Simulation summary

At the SevenNet-0 (machine-learned potential) level, Eu4SeTe3 (space group R-3m) shows a volume of 34.1 Å³ per atom.
According to MACE-MPA-0 (machine-learned potential), NiPtY2 (space group No. 123) has a volume of 20.6 Å³ per atom.
At the r2SCAN level, F3KLi2 (space group No. 71) (-0.8% equibiaxial strain in (010)) shows a volume of 11.3 Å³ per atom.
According to mBEEF, HfInZnZr (space group No. 99) has a volume of 19.6 Å³ per atom.
At the r2SCAN level, Al2B4N3P3 (space group No. 21) (+1.5% strain applied along the [100] axis) shows a volume of 10.3 Å³ per atom.
At the PBEsol level, CMo3N3Nb (space group No. 156) shows a volume of 10.1 Å³ per atom.
At the HSE06 level, PtAgCuAl (space group P42/mmc) shows a volume of 14.5 Å³ per atom.
According to PBEsol, Sr3Sc2O5S (space group P4/mmm) has a volume of 15.9 Å³ per atom.
According to SCAN+rVV10, As2Cs2Ga2O (space group No. 12) has a volume of 26.2 Å³ per atom.
According to MACE-MPA-0 (machine-learned potential), CdMg2O6Zn3 (space group No. 156) (-1.6% equibiaxial strain in (10-10)) has a volume of 10.4 Å³ per atom.
According to MACE-MPA-0 (machine-learned potential), Rh2ZnAl (space group Fm-3m) (+2% uniaxial strain along [001]) has a volume of 13.8 Å³ per atom.
At the PBEsol level, Cd2Pb3S2Te3 (space group No. 160) shows a volume of 35.4 Å³ per atom.